DFT results

Ba2In2Bi2P (C2/m) was studied in DFT (PBEsol), where its density of electronic states g(E) within roughly 0.2 eV on either side of the Fermi level equals 0.282 states/eV per atom, its Hill-averaged shear modulus G_H equals 16.78 GPa, its aggregate Young's modulus Y (VRH) equals 43.25 GPa, its ν_VRH equals 0.289, its longitudinal wave velocity of the polycrystalline aggregate equals 2.828 km s⁻¹ and its speed of sound (shear waves, polycrystal) equals 1.542 km s⁻¹.

Within DFT (r2SCAN), the (11-20) surface of YNi4ZnSn2 (R-3m) (8.4 Å film) is found to have a density of electronic states g(E) within roughly 0.2 eV on either side of the Fermi level of 0.661 states/eV per atom.

Within DFT (PBEsol), a (10-10)-oriented film of GaRhLa (~12 Å thick, indexed on the ordered crystal's axes) is found to have a density of electronic states g(E) within roughly 0.2 eV on either side of the Fermi level of 0.773 states/eV per atom.

PdIrGe2(100) (Pmn2_1, #31) (d_slab = 10.9 Å) was studied in optB88-vdW, where its density of electronic states g(E) within roughly 0.2 eV on either side of the Fermi level equals 0.354 states/eV per atom.

Within DFT (PBEsol), Al3PtTaTi(010) (Amm2, #38) (d_slab = 11.6 Å) is found to have a density of electronic states g(E) within roughly 0.2 eV on either side of the Fermi level of 0.631 states/eV per atom.

Ni2PdCo (I-4m2, #119) was studied in rMS-RPBEl, where its density of electronic states g(E) within roughly 0.2 eV on either side of the Fermi level equals 0.969 states/eV per atom, its mean carrier speed at the Fermi energy equals 2.772 10⁵ m/s, its spin polarisation in the vicinity of the Fermi level equals -69.76 % and its largest on-site spin moment equals 1.914 Bohr magnetons.

Within DFT (LDA), MoRuAl (I4mm) is found to have a density of electronic states g(E) within roughly 0.2 eV on either side of the Fermi level of 0.523 states/eV per atom and a mean carrier speed at the Fermi energy of 4.350 10⁵ m/s.

A sheet of V2MoS6 (C2/m) (1 layer) was studied in DFT (LDA), where its density of electronic states g(E) within roughly 0.2 eV on either side of the Fermi level equals 0.427 states/eV per atom.

WYO4(010) (Cmmm, #65) (d_slab = 13.8 Å) was studied in hybrid DFT (HSE06), where its density of electronic states g(E) within roughly 0.2 eV on either side of the Fermi level equals 0.284 states/eV per atom.

Pt4Fe(110) (I4/m, #87) (d_slab = 8.7 Å) was studied in hybrid DFT (HSE06), where its density of electronic states g(E) within roughly 0.2 eV on either side of the Fermi level equals 0.433 states/eV per atom, its spin polarisation in the vicinity of the Fermi level equals -47.12 % and its largest on-site spin moment equals 3.787 Bohr magnetons.

Within DFT (PBEsol), a (0001)-oriented film of AuPt2 (thickness ≈ 14 Å, indexed as {111} in the underlying cubic cell, Ni substituted for the outermost Pt) is found to have a density of electronic states g(E) within roughly 0.2 eV on either side of the Fermi level of 1.732 states/eV per atom, a spin polarisation in the vicinity of the Fermi level of -61.19 % and a largest on-site spin moment of 0.715 Bohr magnetons.

GaAu2Mg(10-10) (P6_3/mmc, #194) (d_slab = 7.6 Å) was studied in DFT (LDA) (remark: doubtful), where its density of electronic states g(E) within roughly 0.2 eV on either side of the Fermi level equals 0.342 states/eV per atom.

Within hybrid DFT (HSE06), Mo2CoNiSi2 (R3m) is found to have a density of electronic states g(E) within roughly 0.2 eV on either side of the Fermi level of 0.572 states/eV per atom.

Within DFT (PBEsol), RhMo2Ti2(110) (I4/mmm, #139) (d_slab = 6.6 Å) is found to have a density of electronic states g(E) within roughly 0.2 eV on either side of the Fermi level of 1.180 states/eV per atom.

Within DFT (PBEsol), a (110)-oriented film of CuPdHf (around 7 Å in thickness) is found to have a density of electronic states g(E) within roughly 0.2 eV on either side of the Fermi level of 0.637 states/eV per atom.

The (11-20) surface of Hf2AlN MAX phase (P63/mmc) (7.9 Å film) was studied in DFT (PBEsol), where its density of electronic states g(E) within roughly 0.2 eV on either side of the Fermi level equals 0.612 states/eV per atom.

Within DFT (r2SCAN), Zr3AuC (Cmcm) is found to have a density of electronic states g(E) within roughly 0.2 eV on either side of the Fermi level of 0.544 states/eV per atom.

The (010) surface of Y3GaSe2 (Immm) (8.6 Å film) was studied in hybrid DFT (HSE06), where its density of electronic states g(E) within roughly 0.2 eV on either side of the Fermi level equals 0.272 states/eV per atom.

PtYP(11-20) (P-6m2, #187) (d_slab = 12.2 Å) was studied in DFT (r2SCAN), where its density of electronic states g(E) within roughly 0.2 eV on either side of the Fermi level equals 0.324 states/eV per atom.

Within hybrid DFT (HSE06), YMg2As2(10-11) (P-3m1, #164) (d_slab = 13.1 Å) is found to have a density of electronic states g(E) within roughly 0.2 eV on either side of the Fermi level of 0.282 states/eV per atom.

ZnNiRh4(010) (C2/m, #12) (d_slab = 11.8 Å) was studied in DFT (r2SCAN), where its density of electronic states g(E) within roughly 0.2 eV on either side of the Fermi level equals 1.537 states/eV per atom.

Within DFT (r2SCAN), LaNi4Zn2 (I4/mmm) is found to have a density of electronic states g(E) within roughly 0.2 eV on either side of the Fermi level of 0.679 states/eV per atom.

Within DFT (r2SCAN), InNiY(10-10) (P-62m, #189) (d_slab = 12.7 Å) is found to have a density of electronic states g(E) within roughly 0.2 eV on either side of the Fermi level of 0.803 states/eV per atom.

SnAg6Mg8(0001) (R-3, #148) (d_slab = 11.2 Å) was studied in DFT (r2SCAN) (remark: doubtful), where its density of electronic states g(E) within roughly 0.2 eV on either side of the Fermi level equals 0.328 states/eV per atom.

Au4HfMg3(110) (P4/mmm, #123) (d_slab = 6.9 Å) was studied in hybrid DFT (HSE06), where its density of electronic states g(E) within roughly 0.2 eV on either side of the Fermi level equals 0.396 states/eV per atom.

Sb4SeTe5 (Imm2, #44) was studied in DFT (PBEsol), where its density of electronic states g(E) within roughly 0.2 eV on either side of the Fermi level equals 0.638 states/eV per atom.

A (101) film of GdCo2B2 (about 10 Å thick) was studied in BEEF-vdW, where its density of electronic states g(E) within roughly 0.2 eV on either side of the Fermi level equals 0.511 states/eV per atom, its spin polarisation in the vicinity of the Fermi level equals 4.71 % and its largest on-site spin moment equals 6.790 Bohr magnetons.

Ru6Nb2B(111) (Fm-3m, #225) (d_slab = 13.6 Å) was studied in DFT (PBEsol), where its density of electronic states g(E) within roughly 0.2 eV on either side of the Fermi level equals 0.967 states/eV per atom.

Within HSE12, CuRh(101) (I4_1/amd, #141) (d_slab = 9.9 Å) is found to have a density of electronic states g(E) within roughly 0.2 eV on either side of the Fermi level of 0.477 states/eV per atom.

The (10-10) surface of EuHgPb (P63mc) (12.9 Å film) was studied in DFT (r2SCAN) (remark: doubtful: the average over energy may be far from the value at the Fermi level itself, and can even change the other way), where its density of electronic states g(E) within roughly 0.2 eV on either side of the Fermi level equals 1.071 states/eV per atom and its spin polarisation in the vicinity of the Fermi level equals 79.69 %.

The (110) surface of RuIr (I41/amd) (9.4 Å film) was studied in DFT (PBEsol), where its density of electronic states g(E) within roughly 0.2 eV on either side of the Fermi level equals 1.242 states/eV per atom.

TiV2Mn (Immm) was studied in BEEF-vdW, where its density of electronic states g(E) within roughly 0.2 eV on either side of the Fermi level equals 1.032 states/eV per atom and its mean carrier speed at the Fermi energy equals 3.026 10⁵ m/s.